Computed values

1. hexagonal Bi3Sn3Sc10 in P-62m: DFT (r2SCAN) Bader partial charge averaged over Sc sites 1.26 e, Bader partial charge averaged over Sn sites -2.25 e, Bader partial charge averaged over Bi sites -1.96 e
2. monoclinic ReNiSrO6 in C2: r2SCAN+U electron m* at 3° relative to [101] 2.8 m₀, electron effective mass along b 4.7 m₀, electron m* at 2° relative to [10−1] 14 m₀